Simulation summary

- WTi4 (space group P21/m), (0 1 0) surface plane, 6.9 Å thick film: rev-vdW-DF2 (remark: doubtful: it includes the strain energy of another functional's geometry) surface energy γ 2.19 J/m2
- AuGa, (10-10) film, about 10 Å thick: DFT (LDA) DOS within ~0.2 eV of EF 0.429 states/eV per atom
- VAlO4 (space group C2/m): DFT-PBEsol static dielectric constant ε0 21.9
- Bi5InCa2 (space group I4/mmm), neutral interstitial indium (In_i), simulation box of 32 atoms: DFT (r2SCAN) maximum host-atom displacement Δr_max 1.308 angstrom